First-principles data

* a-InZnO (In:Zn = 5:1), H atom (of a hydroxyl; nearest O at 1.007 and 1.57 Å; its O has In at 2.26 Å (which has 6 O), In at 2.30 Å (5 O), In at 2.33 Å (6 O)) at interstitial H (charge +1; as a hydroxyl; nearest metals In at 2.6 Å, In at 2.7 Å, In at 2.8 Å, In at 2.9 Å and In at 3.0 Å): r²SCAN (remark: such values missed their lab check, which had only other elements; a learned potential made the glass) nuclear quadrupole coupling constant C_Q of ²H 0.177 MHz, quadrupolar asymmetry parameter η_Q 0.03
* densified amorphous SiO2, reaction Si-O + H2 → Si-H + H-O of one molecule with one Si-O bond, at one 1.65 Å bond picked for a low product, with the attacked Si bonded to 4 O, and the leaving O to 2 Si at an angle of 124° to the bond: transition-state theory on r2SCAN+rVV10 (remark: not checked against measurements; the glass is a bond-switching model; no tunnelling or back reaction) log10 of the frequency factor in s⁻¹ at 900 °C, zero-point term included 11.8
* α-quartz GeO2 (P3121), vacancy of Ge next to interstitial H, charge 0, spin 1/2, about C1 symmetry: HSE06 total spin population on the Ge atoms -0.01 electrons, total spin population on the H atoms 0.00 electrons, total spin population on the O atoms 1.01 electrons
* ordered Mg0.5Zn0.5Se (P-4m2, #115), Ga_Mg, ordered alloy, chemical potentials referenced to the elemental phases: r2SCAN+rVV10 with HSE06 band edges (remark: not checked against measurements) midgap formation energy 1.45 eV, stable charge state q at midgap E_F 1 e
* monoclinic ZrO2, Nb_Zr-H_i complex, charge +1, spin 1/2, about C1 symmetry, nucleus: Nb with 7 O at 2.05 to 2.21 Å and 1 H at 2.34 Å, part of the defect and with the most spin: HSE06 net spin within the atom's Voronoi cell 0.759 electrons, atomic s spin population ρ_s (PAW sphere) 0.005 electrons, p-orbital spin population in the atom's PAW sphere 0.007 electrons, d contribution to the site's PAW-sphere spin magnetisation 0.745 electrons
* V_N with OH added near the Si3N4/Si(001) interface, in the silicon, 0.1 Å away from interface 1: HSE06 (remark: one site in one model; the passivant doesn't stay bonded at the defect) total spin magnetization in charge state +2 0.00 Bohr magnetons
* a 2-atom Bi cluster on bare Ge(100), with buckled dimers (p(2×2)), lowest flat-lying form: r2SCAN+rVV10 min. d(Bi–Bi), intracluster 3.01 Å, nearest-neighbour distance to surface Ge 2.76 Å, Q_Bader of the cluster 0.24 e, cluster-projected net spin moment, Hirshfeld scheme 0.0 Bohr magnetons, cluster adhesion energy referenced to the unrelaxed gas-phase cluster in its supported shape (positive means bound) 4.11 eV
* 3-atom In nucleus on a Pt(111) substrate, lowest-energy 2D structure, lying flat: r2SCAN+rVV10 (remark: the program warned about an electronic state) min. d(In–In), intracluster 3.44 Å, nearest-neighbour distance to surface Pt 2.69 Å, Q_Bader of the cluster 1.72 e, cluster-projected net spin moment, Hirshfeld scheme 0.0 Bohr magnetons, cluster adhesion energy referenced to the unrelaxed gas-phase cluster in its supported shape (positive means bound) 9.96 eV
* a-GaZnO (Ga:Zn = 1:2), Ga atom (bonded to 4 O; 3.80 Å from the defect) at interstitial H (charge -1; as a hydroxyl; nearest metals Zn at 2.5 Å, Ga at 2.5 Å, Zn at 2.6 Å, Zn at 2.7 Å and Zn at 3.0 Å): r²SCAN (remark: not checked against measurements; a learned potential made the glass; metals trap two of the electrons, and in HSE06 such forms are almost never as stable as charge +1; includes a lasting rearrangement of the glass; without the cell's charged background, about 0.2 eV higher per unit of positive charge; with the core hole its sign may differ) initial-state Ga 1s core-level binding energy shift relative to the Ga average in the defect-free film -0.17 eV, initial-state Ga 1s core-level binding energy shift relative to the same atom in the defect-free structure 0.02 eV
* tetragonal SrTiO3, Pd_Ti, net spin moment: 1 μB for charge -1, 2 μB for charge -2: HSE06 + one-dimensional multiphonon theory (remark: the carrier changes its orbital on the way; depends on the cell's size; may include a distortion of the host itself; such values missed their lab check badly, and real capture can be far faster) direct multiphonon electron capture cross-section at 300 K, charge state -1 3.2e-16 cm², direct multiphonon electron capture cross-section at 150 K, charge state -1 4.7e-16 cm², direct multiphonon electron capture cross-section at 450 K, charge state -1 2.4e-16 cm², C_n (300 K, direct multiphonon capture, defect charge q = -1 before capture) 3.7e-09 cm³/s, E_σ for electron capture near 300 K, initial charge state q = -1 -0.02 eV
* polar orthorhombic HfO2 (Pca2_1, #29), C_O-Mg_Hf complex, S = 1/2 center of charge +1 and roughly C1 symmetry, on the O site coordinated by 3 Hf at 2.10 Å on average: DD-PBE0 on HSE06 geometries (remark: the electron may be partly the host's own) total spin population on the C atoms 0.57 electrons, total spin population on the Hf atoms 0.11 electrons, total spin population on the Mg atoms 0.02 electrons, total spin population on the O atoms 0.30 electrons
* TiAl3 (I4/mmm), Br migration by the interstitial mechanism, at rest Br takes a site of Al and pushes that atom out, in the fastest direction, within the (001) plane, under 1 bar of Br2, as if the solution stayed dilute and no compound formed: r2SCAN + harmonic transition-state theory (remark: not checked against measurements; one saddle of the network is mostly a move of host atoms, with an assumed prefactor) log10 permeability in atoms/(m·s) at 100 °C -61.5, log10 permeability in atoms/(m·s) at 400 °C -26.4, log10 permeability in atoms/(m·s) at 800 °C -10.1